{"formula": "Y5SbBi4", "sg": "Immm", "xc": "DFT (PBEsol)", "D(E) averaged from about 0.2 eV below to about 0.2 eV above E_F [states/eV per atom]": 0.160, "modulus of rigidity (Hill average) [GPa]": 33.52, "aggregate Young's modulus Y (VRH) [GPa]": 84.93, "ν_VRH": 0.267, "longitudinal acoustic velocity (polycrystalline average) [km/s]": 3.685, "v_t (polycrystal) [km/s]": 2.078}
{"formula": "CoMn2O6", "sg": "P-31m", "case": "two-dimensional crystal, 1 layer thick", "xc": "rev-vdW-DF2+SOC", "largest on-site spin moment [μ_B]": 2.642, "largest absolute orbital contribution to an atom's magnetic moment [μ_B]": 0.019}
{"formula": "CdAgCsTe2", "sg": "I-4m2", "case": "(100) surface plane, d_slab = 6.8 Å", "xc": "N12-SX", "IP [eV]": 3.8}
{"formula": "In3Se2", "sg": "Fdd2", "case": "neutral Se-on-In antisite (5-fold site), 30-atom cell, In-rich", "xc": "r2SCAN meta-GGA", "energy of formation [eV]": 0.7}
{"formula": "Pd2RuTa", "sg": "P4/mmm", "case": "Nb substituting for Ta, substituted fraction x = 1/8", "xc": "r²SCAN+SOC", "substitutional energy [eV]": 0.2}
{"formula": "wurtzite InN", "sg": "P63mc", "xc": "TASK", "calculated bandgap energy [eV]": 0.5, "lab value": "band gap 0.7 eV (300 K, direct)"}
{"formula": "ZnAu3", "sg": "P-6m2", "case": "Cd substituting for Zn, substituted fraction x = 1/9", "xc": "DFT (PBEsol)", "substitutional energy [eV]": 0.3}
{"formula": "AgLa3Mg2", "sg": "C2/m", "case": "Hf substituting for La (next to 4 Ag, 6 La and 4 Mg), substituted fraction x = 1/12", "xc": "r²SCAN+SOC", "D(E) averaged from about 0.4 eV below to about 0.4 eV above E_F [states/eV per atom]": 0.996}
{"formula": "NiRb2Sb2", "case": "(100) surface slab, thickness: approx. 7 Å, indexing: ordered cell, substitution: Bi for outermost Sb", "xc": "HSE12", "E_vac − E_CBM [eV]": 1.9}
{"formula": "La8As4Sb3P", "sg": "I4/mmm", "xc": "r2SCAN meta-GGA", "formation energy per atom [eV per atom]": -1.7}
{"formula": "SnPb3Se2Te2", "sg": "Cm", "case": "(010) surface plane, d_slab = 11.0 Å", "xc": "r2SCAN meta-GGA", "calculated bandgap energy [eV]": 0.7}
{"formula": "IrCu", "case": "(110) film, about 8 Å thick ({110} on the underlying tetragonal axes), with Ni for the outermost Cu", "xc": "HSE06 hybrid DFT", "net spin moment [μB per atom]": 0.5}